Simulation summary

| crystal | case | theory | remark | frequency of the lowest Γ-point optical mode (negative values denote imaginary frequencies) [cm⁻¹] |
|---|---|---|---|---|
| ferrous selenide (FeSe) | two-dimensional crystal, in-plane strain: +2%, biaxial | GGA-PBEsol | doubtful | 149.4 |